r2SCAN+SOC run on (10-10)-oriented Sn2Pd4YMg surface (R-3m, no. 166), 6.7-Å-thick slab finished: calculated band gap = 0.00 eV
PBEsol run on CoGaGe (P4/nmm), (100) surface, 5.9 Å film finished: mean distance to the nearest neighbour = 2.379 Å, distance between the film's outermost nuclei = 4.327 Å, shortest distance between two atoms = 2.313 Å